wurtzite InP in P63mc by derived from AMSET without the carriers' screening of phonons (r2SCAN's bands fitted to HSE06's, with spin-orbit coupling), and from the phonons' Boltzmann equation (r2SCAN+rVV10) => ZT_max (p-type, T = 600 K, κph scaled from 300 K) 0.061
CdZn2O3 in Cc by derived from AMSET without the carriers' screening of phonons (r2SCAN's bands fitted to HSE06's, with spin-orbit coupling), and from the phonons' Boltzmann equation (r2SCAN+rVV10) => ZT_max (p-type, T = 600 K, κph scaled from 300 K) 0.159
OTeZr in P4/nmm, #129 by derived from AMSET without the carriers' screening of phonons (r2SCAN's bands fitted to HSE06's, with spin-orbit coupling), and from the phonons' Boltzmann equation (r2SCAN+rVV10) => ZT_max (p-type, T = 600 K, κph scaled from 300 K) 0.17
GeLi2Te4Zn in I-4, #82 by derived from AMSET without the carriers' screening of phonons (r2SCAN's bands fitted to HSE06's, with spin-orbit coupling), and from the phonons' Boltzmann equation (r2SCAN+rVV10) => ZT_max (p-type, T = 600 K, κph scaled from 300 K) 0.322
Cd3SeTe2 in Cc, #9 by derived from AMSET without the carriers' screening of phonons (r2SCAN's bands fitted to HSE06's, with spin-orbit coupling), and from the phonons' Boltzmann equation (r2SCAN+rVV10) => ZT_max (p-type, T = 600 K, κph scaled from 300 K) 0.322
RbK2Au3P2 in R-3m by derived from AMSET without the carriers' screening of phonons (r2SCAN's bands fitted to HSE06's, with spin-orbit coupling), and from the phonons' Boltzmann equation (r2SCAN+rVV10) => ZT_max (p-type, T = 600 K, κph scaled from 300 K) 0.68
potassium germanide KGe in I41/acd, #142 by derived from AMSET without the carriers' screening of phonons (r2SCAN's bands fitted to HSE06's, with spin-orbit coupling), and from the phonons' Boltzmann equation (r2SCAN) => ZT_max (p-type, T = 600 K, κph scaled from 300 K) 0.25
wurtzite-derived Mg2N3P by derived from AMSET without the carriers' screening of phonons (r2SCAN's bands fitted to HSE06's, with spin-orbit coupling), and from the phonons' Boltzmann equation (r2SCAN) => ZT_max (p-type, T = 600 K, κph scaled from 300 K) 0.0241
Ga4GeAs2Se in I-42m by derived from AMSET without the carriers' screening of phonons (r2SCAN's bands fitted to HSE06's, with spin-orbit coupling), and from the phonons' Boltzmann equation (r2SCAN+rVV10) => ZT_max (p-type, T = 600 K, κph scaled from 300 K) 0.231
As2Ga4GeTe in I-42m, #121 by derived from AMSET without the carriers' screening of phonons (r2SCAN's bands fitted to HSE06's, with spin-orbit coupling), and from the phonons' Boltzmann equation (r2SCAN+rVV10) => ZT_max (p-type, T = 600 K, κph scaled from 300 K) 0.214
sulvanite Cu3NbSe4 in P-43m, #215 by derived from AMSET without the carriers' screening of phonons (r2SCAN's bands fitted to HSE06's, with spin-orbit coupling), and from the phonons' Boltzmann equation (r2SCAN+rVV10) => ZT_max (p-type, T = 600 K, κph scaled from 300 K) 0.526
CdMgSTe in R3m, #160 by derived from AMSET without the carriers' screening of phonons (r2SCAN's bands fitted to HSE06's, with spin-orbit coupling), and from the phonons' Boltzmann equation (r2SCAN+rVV10) => ZT_max (p-type, T = 600 K, κph scaled from 300 K) 0.114
bismuth gallium oxide BiGaO3 in Pcca, #54 by derived from AMSET without the carriers' screening of phonons (r2SCAN's bands fitted to HSE06's, with spin-orbit coupling), and from the phonons' Boltzmann equation (r2SCAN) => ZT_max (p-type, T = 600 K, κph scaled from 300 K) 0.106
Cu2Ga2Te3S in C2 by derived from AMSET without the carriers' screening of phonons (r2SCAN's bands fitted to HSE06's, with spin-orbit coupling), and from the phonons' Boltzmann equation (r2SCAN) => ZT_max (p-type, T = 600 K, κph scaled from 300 K) 0.34
INaNiO6 in P312, #149 by derived from AMSET without the carriers' screening of phonons (r2SCAN's bands fitted to HSE06's, with spin-orbit coupling), and from the phonons' Boltzmann equation (r2SCAN+U) => ZT_max (p-type, T = 600 K, κph scaled from 300 K) 0.0281
Cd4Te3Se in Pmm2 by derived from AMSET without the carriers' screening of phonons (r2SCAN's bands fitted to HSE06's, with spin-orbit coupling), and from the phonons' Boltzmann equation (r2SCAN+rVV10) => ZT_max (p-type, T = 600 K, κph scaled from 300 K) 0.27